Simulation summary

gadolinium zirconium oxide Gd2Zr2O7 in C2/m by DFT (PBEsol) -> unit-cell parameter a 6.966 Å, unit-cell edge length b 9.521 Å, c-axis lattice parameter 5.567 Å, crystallographic density Dx 5.559 g/cm^3, mean nearest-neighbor separation 2.030 Å, lattice parameter β (conventional cell) 99.82 degrees
Pb2Cd2SnSe5 in P-1, at 1 GPa by r2SCAN meta-GGA -> unit-cell parameter a 7.270 Å, unit-cell edge length b 8.346 Å, c-axis lattice parameter 9.394 Å, crystallographic density Dx 7.362 g/cm^3, mean nearest-neighbor separation 2.876 Å, distance from tin to the closest atom in its first coordination shell 2.898 Å
sodium chloride NaCl3 in R-3m by DFT (PBEsol) (remark: doubtful) -> unit-cell parameter a 4.365 Å
beryllium zinc telluride BeZnTe2 in P-4m2 by DFT (PBEsol) -> unit-cell parameter a 4.119 Å, c-axis lattice parameter 5.879 Å, crystallographic density Dx 5.487 g/cm^3, mean nearest-neighbor separation 2.496 Å, distance from beryllium to the closest atom in its first coordination shell 2.460 Å, maximum first-shell bond length around beryllium 2.460 Å
rock-salt SnTe in Fm-3m, +1.5% uniaxial strain along [111] by r2SCAN meta-GGA -> unit-cell parameter a 6.384 Å, crystallographic density Dx 6.289 g/cm^3, mean nearest-neighbor separation 3.192 Å, distance from tellurium to the closest atom in its first coordination shell 3.192 Å, maximum first-shell bond length around tellurium 3.192 Å, mean lateral strain ε_lat -0.552 %; vs experiment: unstrained SnTe (Fm-3m): density = 6.45 g/cm³ (298 K); unstrained SnTe (rock salt, Fm-3m): a = 6.32 Å
Ni2Pd2Cu intermetallic in Cmcm by r2SCAN meta-GGA -> unit-cell parameter a 3.699 Å, unit-cell edge length b 18.58 Å, c-axis lattice parameter 3.673 Å, crystallographic density Dx 10.36 g/cm^3, mean nearest-neighbor separation 2.587 Å
NpCu4Al8 intermetallic in I4/mmm, +3% biaxial strain in the (001) plane by DFT (PBEsol) -> unit-cell parameter a 9.001 Å, c-axis lattice parameter 4.970 Å, crystallographic density Dx 5.832 g/cm^3, mean nearest-neighbor separation 2.636 Å, distance from neptunium to the closest atom in its first coordination shell 3.119 Å, maximum first-shell bond length around neptunium 3.416 Å
Eu2MgZnAl6 in C222, +3% biaxial strain in the (100) plane by DFT (PBEsol) -> unit-cell parameter a 5.955 Å, unit-cell edge length b 11.70 Å, c-axis lattice parameter 6.232 Å, crystallographic density Dx 4.251 g/cm^3, mean nearest-neighbor separation 2.760 Å, distance from zinc to the closest atom in its first coordination shell 2.629 Å
C18H14O2S2 in P-1, at 4 GPa by r²SCAN+D3(BJ) -> unit-cell parameter a 3.504 Å, unit-cell edge length b 9.472 Å, c-axis lattice parameter 9.947 Å, crystallographic density Dx 1.757 g/cm^3, mean nearest-neighbor separation 1.162 Å, distance from hydrogen to the closest atom in its first coordination shell 1.078 Å
Pd6NiAu intermetallic in P4/mmm, spins alternating (100) planes by r2SCAN meta-GGA -> unit-cell parameter a 3.894 Å, c-axis lattice parameter 7.837 Å, crystallographic density Dx 12.50 g/cm^3, mean nearest-neighbor separation 2.705 Å
AgCuIn intermetallic in P-6m2, at 9 GPa by r2SCAN meta-GGA -> unit-cell parameter a 4.499 Å, c-axis lattice parameter 10.86 Å, crystallographic density Dx 9.990 g/cm^3, mean nearest-neighbor separation 2.607 Å, distance from indium to the closest atom in its first coordination shell 2.597 Å, maximum first-shell bond length around indium 2.984 Å
vanadium germanide VGe2 in P6_222, +2% biaxial strain in the (0001) plane by r2SCAN meta-GGA -> unit-cell parameter a 4.872 Å, c-axis lattice parameter 6.516 Å, crystallographic density Dx 7.296 g/cm^3, mean nearest-neighbor separation 2.587 Å, distance from germanium to the closest atom in its first coordination shell 2.586 Å, maximum first-shell bond length around germanium 2.816 Å; vs experiment: VGe2 (C40 (CrSi2 type), P6222): a = 4.806, c = 6.634 Å (metastable, synthesized at high pressure, X-ray powder diffraction)